First-principles data

formula  space group  case  theory  remark  result
α-cristobalite SiO₂(101) surface with 4.9 single silanol groups per nm²  -  band of the Mg-O stretch of OH2 bonded to Mg (one mode per cell) at the reacting site before the step Mg-O-H* + Hf(NMe2)4 → Mg-O-Hf(NMe2)3* + HNMe2 (earlier: MgCp2 binds at O-H and loses Cp as CpH, then H2O replaces the grafted group's Cp with OH, releasing CpH), A_cell = 1.6 nm²  PBEsol  such values missed their lab check in r2SCAN+rVV10; other bonds also changed, which the equation doesn't show; less sure, as it couples to atoms that were held  harmonic frequency ω 439 cm⁻¹
o-hafnia  Pca2₁  C_O–Mg_Hf pair, charge +1, at a 3-fold site of O, C1 symmetry, local vibrational mode: the highest of 2  HSE06 at r2SCAN's lattice  its lab check passed, but had no case like this  harmonic frequency ω 1133 cm⁻¹
Si(100)-(2×1), with one H on each dimer atom  -  band of the Si-H stretch of SiH bonded to three Si (4 modes per cell) at the reacting site before the step Si-H* + Hf(OMe)4 → Si-Hf(OMe)3* + MeOH, 1.2 nm² cell  rev-vdW-DF2  -  intensity-weighted ⟨ν̃_harm⟩ 2082 cm⁻¹
wurtzite GaN  P63mc  Cd on Ga's site next to interstitial Be, charge +1, C1 but nearly Cs symmetry, local vibrational mode: the 3rd highest of 7, in a phonon gap  HSE06 at r2SCAN's lattice  its lab check passed, but had no case like this  harmonic frequency ω 516 cm⁻¹